DFT results

crystal  symmetry  system  functional  remark  result  expt.
zinc-blende gallium arsenide  -  Sb_Ga, x_Sb = 6.25%  hybrid DFT (HSE06)  -  calculated largest energy gap near the Fermi level 0.514 eV; calculated occupied-unoccupied gap 0.160 eV  undoped GaAs (F-43m): band gap = 1.5 eV (0 K)
AuAl  I4/mcm, tetragonal  (1 0 1)-oriented surface, slab thickness = 10.5 Å  PBEsol+D3(BJ)  doubtful: it includes the strain energy of another functional's geometry  γ_surf 1.53 J/m2  -
Ga7AlAs2Sb6  Cm, monoclinic  -  DD-r2SCANH  -  calculated largest energy gap near the Fermi level 0.832 eV; calculated occupied-unoccupied gap 0.832 eV  -
Ta2Nb4Si5  C2/c, monoclinic  Hf_Ta, 1-in-8 replacement  PET-OMAD-S (machine-learned potential)  -  substitution energy -0.08 eV  -
La2PtPd3Al4  P-4m2, tetragonal  Ga_Al (site 2 of 3), 1-in-16 replacement  DFT (r2SCAN)  -  substitution energy 0.08 eV  -
strontium orthosilicate (Sr2SiO4)  P2_1/m, monoclinic  (1 1 0)-oriented surface, slab thickness = 7.7 Å  DFT-PBEsol  -  γ_surf 1.07 J/m2  -
Ti3Ni5  Amm2, orthorhombic  -  DFT-PBEsol  -  mean bond length at the Ni site for 12-fold coordination 2.580 angstrom  -
MnPt7Si2  I4/mmm, tetragonal  (1 0 0)-oriented surface, slab thickness = 3.9 Å  r2SCAN+rVV10  not the ground state  net magnetic moment μ 0.49 μB per atom  -